{"formula": "otherwise hydrogen-covered silicon (001)-(2×1) surface", "case": "reaction CH3* + H* → CH4(g) (recombinative desorption) at neighbouring atoms of two dimers in one row (Si-CH3 and Ge-H), 2.36 nm² cell", "xc": "rev-vdW-DF2//r2SCAN+rVV10", "remark": "r2SCAN+rVV10 missed its lab check on barriers; a state with two lone dangling bonds may have a lower, spin-polarized form", "activation energy [eV]": 2.53, "reverse barrier from the adsorbed products [eV]": 0.94}
{"formula": "a-In–Ga–Zn–O with cation ratio In:Ga:Zn = 3:1:2", "case": "In atom (bonded to 5 O; 2.80 Å from the defect) at interstitial H (charge -1; as a hydroxyl; nearest metals Ga at 2.5 Å, In at 2.8 Å, Zn at 2.8 Å, Zn at 3.2 Å and Ga at 3.3 Å)", "xc": "DFT-r2SCAN", "remark": "not checked against measurements; a learned potential made the glass; it may ionize in a larger cell; metals trap two of the electrons, and in HSE06 such forms are almost never as stable as charge +1; without the cell's charged background, about 0.2 eV higher per unit of positive charge; with the core hole its sign may differ", "initial-state In 1s core-level binding energy shift relative to the In average in the defect-free film [eV]": 0.56, "In 1s binding energy shift without final-state effects, relative to the same atom in the absence of the defect [eV]": 0.58}
{"formula": "bare Ir(111)", "case": "surface Ir atom (bonded to 9 Ir, and to Ge of the adsorbate; 0.1 Å above the adsorbate-free surface's top heavy atom) beside reacted GeCl4 (split into Cl3Ge (on Ir) and Cl (on Ir)), coverage 0.98 per nm²", "xc": "r2SCAN ΔSCF on r2SCAN+rVV10 geometries", "remark": "its lab check passed, but had no case like this; other products may be lower", "Ir 4f7/2 BE (vs. EF, one-point calibration to experiment) [eV]": 60.64, "ΔBE(Ir 4f7/2) vs. the substrate peak [eV]": -0.17, "ΔBE_initial(Ir 4f7/2) vs. substrate peak [eV]": -0.35, "ΔBE_final(Ir 4f7/2) vs. substrate peak [eV]": 0.18}
{"formula": "otherwise H-terminated Si(110)", "case": "band of the Si-H stretch of SiH bonded to three Si (2 modes per cell) at the reacting site after the step SiH3Cl(g) → SiH3* + Cl* (at two bonded surface atoms (bare Si and bare Si)), 1.3 nm² cell", "xc": "DFT-PBEsol", "remark": "the product may have lower forms", "intensity-weighted band centre (harmonic) [cm^-1]": 2098}
{"formula": "ligand substitution [Cr(H2O)6]³⁺ + HPO4²⁻ → [Cr(HPO4)(H2O)5]⁺ + H2O in water", "case": "ligand, in any protonation state: phosphate", "xc": "ωB97M-V/C-PCM//B3LYP-D4 with no outer waters", "remark": "the same calculation in ωB97M-V/SMD missed its lab check", "log10 of the association constant at 25 °C": 41.2}
{"formula": "gas-phase dissociative ionization e⁻ + InF3(PMe3) → InF3 + PMe3⁺ + 2 e⁻", "xc": "B2GP-PLYP-D3(BJ)//ωB97X-D3(BJ)", "remark": "not checked against measurements", "Eth (thermochemical, 0 K) [eV]": 9.43}
{"formula": "amorphous HfO2 on amorphous In3GaZn2O8", "case": "Zn atom (bonded to 3 O at 1.90 to 1.92 Å; 2.4 Å into the amorphous In3GaZn2O8 from the interface) in a stack", "xc": "PBEsol ΔSCF on HSE06 geometries", "remark": "atoms' shifts narrowly missed their lab check; one small model of the interface", "core-level shift (CLS) of Zn 2p from its mean binding energy at interior sites of the amorphous In3GaZn2O8 [eV]": 0.69, "initial-state component of the zinc 2p chemical shift from the mean peak position inside the amorphous In3GaZn2O8 [eV]": 0.89, "final-state term of ΔEB(Zn 2p) relative to the mean line inside the a-In3GaZn2O8 [eV]": -0.20}
{"formula": "gaseous CH3C(CH2)(CH3)NHNH2", "xc": "ωB97M-V//ωB97X-D3(BJ)", "remark": "not checked against measurements", "adiabatic IP (cation undergoes rearrangement) [eV]": 4.64}